DFT results

compound & symmetry & system & method & remark & surface energy [J/m2] \\
\hline
clinopyroxene CaMgGe2O6 & - & (110) surface & r2SCAN & - & 0.9 \\
KNbSe2 & P63/mmc & (0001) surface & r2SCAN & - & 0.5 \\
Ti3Nb2Fe3Ru2Sb5 & Imm2 & (010) surface & PBEsol & - & 1.8 \\
SnTcO4 & I41md & (332) surface & r2SCAN & - & 1.7 \\
MoAlB MAB phase & Cmcm & (010) surface & r2SCAN & - & 2.0 \\
Rb3AsTeSeS2 & P21/c & (10-2) surface & r2SCAN & - & 0.2 \\
Cs6MgSc4TiS12 & P2/m & (10-1) surface & r2SCAN & - & 0.3 \\
BaMn2SbP & I4mm & (001) surface & r2SCAN & may be polar & 1.1 \\